First-principles data

- Ti₄PdZn₅ (#123): r2SCAN Ti 3d orbital occupancy per atom 3.2, mean energy of the filled titanium 3d states measured from the Fermi level -1.54 eV, Pd 4d orbital occupancy per atom 9.6, mean energy of the filled palladium 4d states measured from the Fermi level -3.26 eV, Zn 3d orbital occupancy per atom 9.9, mean energy of the filled zinc 3d states measured from the Fermi level -7.43 eV
- LaPt2In5 (Immm): r2SCAN DOS at the Fermi level (SOC included) 0.33 per eV per atom
- Ba5Ag2F12 (C2/m): r2SCAN m_e* along b 0.70 m_e, effective mass of electrons at an angle of 4° to [10−1] 0.74 m_e, effective mass of electrons at an angle of 23° to [101] 0.80 m_e
- Y5Fe2Bi (I4/mcm): r2SCAN DOS at the Fermi level (SOC included) 0.43 per eV per atom
- Ag2SnGeS4 (Ama2): HSE06 calculated E_g 2.35 eV
- KMnAmWO₆ (#4): r2SCAN+U K 3p orbital occupancy per atom 5.9, occupied K 3p band center relative to the valence band maximum -13.15 eV, Mn 3d orbital occupancy per atom 5.1, occupied Mn 3d band center relative to the valence band maximum -2.80 eV, Am 6d orbital occupancy per atom 1.1, occupied Am 6d band center relative to the valence band maximum -4.50 eV
- γ-NaAsSe2 (Pc): r2SCAN+rVV10 ΔE_f -0.64 eV atom⁻¹
- K5OBrCl2 (Immm): r2SCAN+rVV10 closest K–O contact distance 2.49 angstrom, closest K–Cl contact distance 3.11 angstrom, closest K–Br contact distance 3.61 angstrom